DFT results

Hf$_{2}$CSb (No. 194)
functional: PBEsol
ΔE$_{f}$: -0.83 eV atom⁻¹

GaAl$_{2}$Sb$_{3}$ (No. 31)
functional: PET-OMat-S (machine-learned potential)
ΔE$_{f}$: -0.14 eV atom⁻¹

VO (No. 189)
functional: r2SCAN
density: 5.703 g/cm^3
average nearest-neighbor distance: 1.952 angstrom
unit cell dimension a: 4.822 angstrom
lattice constant c: 2.904 angstrom
d$_{avg}$ (V site to first-shell neighbours): 2.040 angstrom
experiment: VO (rock-salt, Fm-3m): density = 5.758 g/cm³ (287 K)

chalcopyrite CdGeAs$_{2}$
functional: PBEsol
ω$_{max}$(Γ) of the simulation cell: 258.0 cm^-1

rock salt AlAs (No. 225)
functional: OFR2
density of states N(E) averaged over approximately E$_{F}$ ± 0.4 eV: 0.377 states/eV per atom

TiTaNbIr (No. 216), -1% biaxial strain in the (001) plane
functional: PET-MAD-S 1.6 (machine-learned potential)
frequency of the lowest Γ-point optical mode (negative values denote imaginary frequencies): 128.5 cm^-1

Cs3AuBr2 (Immm)
functional: r²SCAN+SOC
volume: 48.6 A^3/atom

Ca$_{6}$Se$_{3}$Te$_{2}$S (No. 12)
functional: LDA
polycrystalline shear wave velocity: 2.954 km/s
Debye temperature Θ$_{D}$ from the average sound velocity: 328.7 K